Computed values

1. MoPt [Pmma], face: (1 0 0), rich: Pt: r2SCAN surface energy of the most stable (100) termination in the Pt-rich limit 2.20 J/m², work function Φ of the lowest-energy (100) surface termination at the Pt-rich limit 5.14 eV